Formula	Case	Functional	Remark	Result
Si(100)(2×1) with H–Si–Si–H dimers after replacement of H by F to a coverage of 5.1 × 10¹⁴ atoms/cm²	recoil ejection of F from the surface, 6.846 eV F recoil perpendicular to and away from the surface, outermost site, 1 F–Si surface bond, cell area 1.18 nm², 0 K, one run	r2SCAN molecular dynamics	-	force pulling the F back (at 6.76 fs) 4.07 eV/Å; force pulling the F back (at 14.92 fs) 3.11 eV/Å; force pulling the F back (at 23.92 fs) 2.29 eV/Å; force pulling the F back (at 35.92 fs) 1.17 eV/Å; force pulling the F back (at 52.42 fs) 0.48 eV/Å
initially bare TiN(100), then modified (N replaced by 3 F: 5.6 per nm²)	recoil ejection of F from the surface, 0.71 nm² slab at 0 K, F launched at 8.328 eV along the outward normal from 0.02 Å below the top atom, 1 bond to substrate Ti, single run	r2SCAN molecular dynamics	the fragment may still share charge with the slab where its flight was stopped	force pulling the F back (at 5.93 fs) 2.19 eV/Å; force pulling the F back (at 12.25 fs) 2.81 eV/Å; force pulling the F back (at 18 fs) 2.67 eV/Å; force pulling the F back (at 25.59 fs) 2.10 eV/Å; force pulling the F back (at 33.98 fs) 1.67 eV/Å; force pulling the F back (at 44.7 fs) 0.94 eV/Å
(101) face of low-cristobalite SiO$_2$ carrying 4.9 F atoms per nm²	recoil ejection of F from the surface, kick 25° from the outward normal at a random open azimuth to the F atom, which has 1 F-Si bond to the surface and is outermost, 1.63 nm² cell at 0 K, one trajectory after a recoil of 8.116 eV	r2SCAN molecular dynamics	-	force pulling the F back (at 7.41 fs) 4.73 eV/Å; force pulling the F back (at 15.56 fs) 3.42 eV/Å; force pulling the F back (at 26.57 fs) 1.60 eV/Å; force pulling the F back (at 43.82 fs) 0.63 eV/Å; force pulling the F back (at 61.56 fs) 0.31 eV/Å
Si0.5Ge0.5(100)-(2×1), with one H on each dimer atom, then modified (H replaced by F: 1.6 per nm²)	recoil ejection of F from the surface, 6.783 eV F recoil perpendicular to and away from the surface, outermost site, 1 F–Si surface bond, cell area 1.22 nm², 0 K, one run	r2SCAN molecular dynamics	-	force pulling the F back (at 6.78 fs) 3.88 eV/Å; force pulling the F back (at 14.9 fs) 2.91 eV/Å; force pulling the F back (at 23.9 fs) 2.16 eV/Å; force pulling the F back (at 35.9 fs) 1.10 eV/Å; force pulling the F back (at 49.4 fs) 0.45 eV/Å; force pulling the F back (at 65.9 fs) 0.31 eV/Å
fluorinated monoclinic HfO2(001), with 7.6 bridging F per nm²	recoil ejection of F from the surface, kick 25° from the outward normal at a random open azimuth to the F atom, which has 2 F-Hf bonds to the surface and is outermost, 1.06 nm² cell at 0 K, one trajectory after a recoil of 9.732 eV	r2SCAN molecular dynamics	the fragment may still share charge with the slab where its flight was stopped	force pulling the F back (at 6.46 fs) 3.05 eV/Å; force pulling the F back (at 12.52 fs) 2.97 eV/Å; force pulling the F back (at 19.29 fs) 2.29 eV/Å; force pulling the F back (at 28.14 fs) 1.54 eV/Å; force pulling the F back (at 37.97 fs) 1.08 eV/Å; force pulling the F back (at 47.07 fs) 0.62 eV/Å